DFT results

We ran r2SCAN on triclinic Al7Ag15GdLiB8O32 (P1, no. 1) and found that its shear modulus is 43 GPa and its Young's modulus is 118 GPa. We ran r²SCAN+rVV10 on cubic BiTlCs2Se3 (P2_13, no. 198) and found that its density is 5.90 g/cm³, its energy above competing phases is 8 meV/atom and its cohesive energy is 3.01 eV/atom. When La3O4(NO3) (P-1) is calculated with r2SCAN, the calculated band gap is 2.0 eV. When a (101)-oriented surface of orthorhombic W2Cs3Si2N8 (Pmm2, no. 25) is calculated with r2SCAN (remark: perhaps lowered by a distortion), the surface energy is 1.0 J/m2. When a (061)-oriented surface of orthorhombic MoNbN3 (Cmcm, no. 63) is calculated with r2SCAN, the surface energy is 1.4 J/m2. We ran HSE06 on CaSnN2 (Pna21) and found that its net moment is 0.0 μB/atom. When Sr2PbSnTe4 (R-3m) is calculated with HSE06, the calculated least direct gap is 1.86 eV and the calculated band gap with spin-orbit coupling is 1.30 eV. When rhombohedral GaZnON (R3m, no. 160) is calculated with QSGW with the vertex, the band gap by QSGW with the vertex is 3.45 eV and the least direct gap by QSGW with the vertex is 3.45 eV. We ran r2SCAN on cubic Ti4Cu3YO12 (Im-3, no. 204) and found that its volume is 10 Å³/atom. When monoclinic ordered Sn0.5Ge0.5Te (P2_1/c, no. 14) is calculated with r²SCAN+rVV10, the density is 6.12 g/cm³, the energy above competing phases is 39 meV/atom and the cohesive energy is 3.27 eV/atom. When rhombohedral CrFeO3 (R32, no. 155) is calculated with r²SCAN+U, the largest atomic moment is 3.92 μB, the magnetisation is 0.00 T and the lead of parallel spins over the best other order is -125 meV per magnetic atom. When tetragonal Sn2GeO6 (P4_2/mnm, no. 136) is calculated with r2SCAN, the volume is 11 Å³/atom. We ran r2SCAN on cubic BiCo4Sc (F-43m, no. 216) and found that its energy of formation is 0.0 eV/atom. When tetragonal Ga2ZnBeLi2As4 (P-4m2, no. 115) is calculated with r²SCAN+rVV10, the energy of formation is -0.5 eV/atom. We ran r2SCAN on a (100)-oriented surface of cubic ordered Ga0.75Al0.25P (P-43m, no. 215) and found that its surface energy is 1.2 J/m2. We ran r2SCAN on monoclinic WTa2S6 (Cm, no. 8) and found that its energy of formation is -1.1 eV/atom. When tetragonal BeMg3S4 (I-42m, no. 121) is calculated with HSE06, the net moment is 0.0 μB/atom. When ZrTa2O7 (Cm) is calculated with r2SCAN, the volume is 14 Å³/atom. We ran r2SCAN on rhombohedral AgTlO2 (R-3m, no. 166) and found that its density is 8.78 g/cm³, its energy above competing phases is -8 meV/atom and its cohesive energy is 3.21 eV/atom. We ran r2SCAN on tetragonal Zr4N5H (I4, no. 79) and found that its density is 6.11 g/cm³, its energy above competing phases is 19 meV/atom, its cohesive energy is 6.56 eV/atom and its states at Fermi level is 0.18 per eV per atom. When triclinic V2SiTe4 (P-1, no. 2) is calculated with r²SCAN+rVV10, the net moment is 0.0 μB/atom. We ran HSE06 on orthorhombic ordered CdTe0.5Se0.5 (Pmc2_1, no. 26) and found that its energy of formation is -0.7 eV/atom. When a (101)-oriented surface of tetragonal PtNi2CoSi8 (P4/mmm, no. 123) (spin-paired calculation) is calculated with r2SCAN, the surface energy is 1.4 J/m2. When CaAgTlIn (P21/m) is calculated with r2SCAN, the net moment is 0.0 μB/atom.